Computed values

hybrid DFT (HSE06) predicts that an O atom (bonded to 2 Ga at 1.91 to 1.93 Å and 1 Zn at 1.98 Å; 4.2 Å into the amorphous InGa3Zn2O8 from the interface) in a stack of amorphous Al2O3/amorphous InGa3Zn2O8 heterostructure (remark: one small model of the interface) has an intrinsic-atomic-orbital (IAO) charge of O (ground state) of -0.97 e.